First-principles data

When Pd3Pt on Ag/Pd(111) at 50 °C and −0.5% strain is calculated with VASP (RPBE), the ε_d − E_F is -1.46 eV, the lowest energy of exchange with the subsurface layer is 0.19 eV, the ΔE_ads(CO) is -1.50 eV and the CO* coverage is 0.50 ML. We ran VASP (RPBE) on Rh/Ru/Ir(111), 50 °C and found that its ε_d − E_F is -1.87 eV, its lowest energy of exchange with the subsurface layer is 0.42 eV, its ΔE_ads(CO) is -1.40 eV and its M–CO stretching frequency of atop CO is 464 1/cm. When the Pd3Rh overlayer on Pt(111) (−1.5% strain, 200 °C) is calculated with VASP (RPBE), the ε_d − E_F is -1.74 eV, the lowest energy of exchange with the subsurface layer is -0.39 eV, the ΔE_ads(CO) is -1.88 eV, the M–CO stretching frequency of atop CO is 520 1/cm and the C–O stretch frequency of on-top CO is 2030 1/cm. When Pt(111) is calculated with VASP (RPBE), the ε_d − E_F is -1.98 eV, the lowest energy of exchange with the subsurface layer is 0.00 eV and the overpotential for ORR is 0.635 V. We ran our DFT code (PBE) on Pt/Pd(111) (ε = +1%) and found that its ε_d − E_F is -2.13 eV, its lowest energy of exchange with the subsurface layer is -0.02 eV and its overpotential for ORR is 0.709 V. We ran our DFT code (PBE) on Pd/Pt/Ag(111), 150 °C and found that its ε_d − E_F is -1.62 eV, its lowest energy of exchange with the subsurface layer is 0.03 eV, its M–CO stretching frequency of atop CO is 482 1/cm and its C–O stretch frequency of on-top CO is 2056 1/cm. We ran VASP (RPBE) on Rh3Cu/Ru(0001) under −2% strain and found that its ε_d − E_F is -1.79 eV, its lowest energy of exchange with the subsurface layer is 0.46 eV, its OH adsorption energy relative to the scaling line is -0.06 eV and its overpotential for ORR is 1.32 V. When +0.5% strained Ir/Ru/Pt(111) is calculated with our DFT code (PBE), the ε_d − E_F is -2.20 eV, the lowest energy of exchange with the subsurface layer is 0.19 eV, the OH adsorption energy relative to the scaling line is -0.05 eV and the overpotential for ORR is 1.28 V. We ran VASP (RPBE) on Pt/Ru(0001) under −0.2% strain at 190 °C and found that its ε_d − E_F is -2.47 eV, its lowest energy of exchange with the subsurface layer is 0.60 eV, its ΔE_ads(CO) is -1.10 eV, its M–CO stretching frequency of atop CO is 475 1/cm and its C–O stretch frequency of on-top CO is 2078 1/cm. When Pt3In/Re/Ru(0001) at +2% strain, 50 °C is calculated with our DFT code (PBE), the ε_d − E_F is -2.89 eV, the lowest energy of exchange with the subsurface layer is 1.82 eV, the ΔE_ads(CO) is -0.906 eV, the M–CO stretching frequency of atop CO is 438 1/cm and the C–O stretch frequency of on-top CO is 2042 1/cm. When Pt3Rh/Pd(111) under −1% strain is calculated with our DFT code (PBE), the ε_d − E_F is -2.23 eV, the lowest energy of exchange with the subsurface layer is -0.19 eV, the OH adsorption energy relative to the scaling line is 0.14 eV, the overpotential for ORR is 1.03 V and the HER overpotential η_HER is 0.39 V. We ran our DFT code (PBE) on Pt/Rh(111) (ε = +2%) and found that its ε_d − E_F is -2.51 eV, its lowest energy of exchange with the subsurface layer is 0.30 eV, its OH adsorption energy relative to the scaling line is 0.13 eV and its overpotential for ORR is 0.640 V. When Pt3Sn/Re(0001) at +1.2% strain, 150 °C is calculated with VASP (RPBE), the ε_d − E_F is -2.55 eV, the lowest energy of exchange with the subsurface layer is 1.08 eV, the ΔE_ads(CO) is -0.732 eV and the M–CO stretching frequency of atop CO is 433 1/cm. When Pt/Rh/Ir(111), 110 °C is calculated with VASP (RPBE), the ε_d − E_F is -2.33 eV, the lowest energy of exchange with the subsurface layer is 0.41 eV, the M–CO stretching frequency of atop CO is 475 1/cm, the desorption temperature is 283 K and the CO* coverage is 0.23 ML. We ran VASP (RPBE) on +1.5% strained Rh/Re/Ir(111) at 180 °C and found that its ε_d − E_F is -1.90 eV, its lowest energy of exchange with the subsurface layer is 0.92 eV, its ΔE_ads(CO) is -1.25 eV, its C–O stretch frequency of on-top CO is 2013 1/cm and its CO* coverage is 0.25 ML. We ran our DFT code (PBE) on Ru(0001) covered with a layer of Rh3Ru and found that its ε_d − E_F is -2.14 eV, its lowest energy of exchange with the subsurface layer is 0.44 eV, its overpotential for ORR is 1.46 V and its HER overpotential η_HER is 0.25 V.